Simulation summary

Task: estimate the DFT-r2SCAN result for a (101) slab of orthorhombic YCoSn (space group Pnma).
Answer: E$_{ad}$ of F using r²SCAN -2.543 eV

Q: What does PET-MAD, on structures that it relaxed and DFT didn't give for the (100) surface of Ti3AlN (space group Pm-3m) (remark: on the TiAl side of (100), O next to Ti, H to Al and Ti)?
A: The dissociative adsorption energy of H$_2$O with fragments on neighboring sites, relaxed and evaluated with a machine-learned potential is -1.47 eV.

Task: estimate the DFT-r2SCAN result for orthorhombic Zr$_4$CoCu$_3$ (space group Pmm2).
Answer: magnetic moment per atom 0.00 μ_B/atom

Q: What does DFT-r2SCAN give for monoclinic Ca$_3$Al$_8$IrO$_{16}$ (space group Cm)?
A: The mass per unit volume is 4.53 g/cm^3, the decomposition energy ΔE$_d$ (compound minus competing phases) is 152 meV per atom and the cohesive energy of the solid is 6.11 eV/atom.

Q: What does DFT-r2SCAN give for tetragonal KNaSmNbO$_5$ (space group P4/nmm) (face: (1 1 1))?
A: The oxygen evolution overpotential η is 1.06 V, the reaction free energy of the OH* → O* step is 2.29 eV and the free energy of adsorption ΔG$_{ads}$ of OH is 1.87 eV.

Task: estimate the DFT-r2SCAN result for monoclinic Ba$_3$Zn$_2$Al (space group C2/c).
Answer: magnetic moment per atom 0.00 μ_B/atom

Task: estimate the r2SCAN+rVV10 result for monoclinic Cr$_3$Nb$_5$Se$_{20}$ (space group Pm).
Answer: mass per unit volume 5.93 g/cm^3, decomposition energy ΔE$_d$ (compound minus competing phases) 11 meV per atom, cohesive energy of the solid 4.33 eV/atom and density of states at the Fermi level 0.20 per eV per atom

Q: What does DFT-r2SCAN give for orthorhombic Ni$_5$GaAl$_2$ (space group Cmmm)?
A: The elastic shear modulus is 84 GPa and the E is 218 GPa.